orthorhombic ordered Ga0.5Al0.5N (space group Pmc21, orthorhombic); DFT-r2SCAN; cell volume per atom: 10.9 Å³/atom
hexagonal ordered Ta0.5Nb0.5N (space group P-6m2, hexagonal); DFT-PBEsol; average DOS within approximately ±0.2 eV of the Fermi level: 0.069 states/eV per atom
cubic mercuric phosphide (space group Pn-3m, cubic); DFT (LDA); cell volume per atom: 23.6 Å³/atom
monoclinic ScGa5N6 (space group Cm, monoclinic); RPBE (remark: doubtful: it includes the strain energy of another functional's geometry); formation enthalpy: -0.51 eV/atom
tetragonal PbZnTe2 (space group I4/mcm, tetragonal), at 8 GPa; DFT-PBE; a: 7.641 Å; lattice parameter c: 6.866 Å; density: 8.745 g cm⁻³; average nearest-neighbor distance ⟨d_NN⟩: 2.811 Å; shortest Te–neighbor distance in the first coordination shell: 2.657 Å; longest Te–X distance (X = first-shell neighbor): 2.657 Å
Ti2NbVSe8 (space group Pmmm); DFT (LDA); average DOS within approximately ±0.4 eV of the Fermi level: 0.570 states/eV per atom; spin polarization near the Fermi level: 21.18 %; maximum atom-resolved spin moment: 0.729 μ_B
MoW3Se6Te2, two-dimensional (2D) nanosheet, +1% uniaxial strain in its plane, at right angles to a shortest lattice vector; HSE06@PBE (remark: doubtful); IP: 4.92 eV
tetragonal KMgLaN2 (space group P-4m2, tetragonal), at 3 GPa; DFT-PBEsol; calculated band gap E_g: 0.16 eV
trigonal PtSiCSn (space group P3m1, trigonal), at 12 GPa; DFT (LDA); average DOS within approximately ±0.2 eV of the Fermi level: 0.280 states/eV per atom
orthorhombic Mo2RuCoSi2 (space group Pmmm, orthorhombic), +1.2% biaxial strain in the (001) plane; DFT-PBE; average DOS within approximately ±0.2 eV of the Fermi level: 0.676 states/eV per atom; strain energy: 3.958 meV/atom; average of the two in-plane principal stresses (tension taken as positive): 3.336 GPa
BiSb (space group F-43m); AM05; formation enthalpy: 0.28 eV/atom
Nb2WMo2 (space group I4/mmm), -4.5% uniaxial strain along [100]; PET-OMat-S (machine-learned potential); cell volume per atom: 16.5 Å³/atom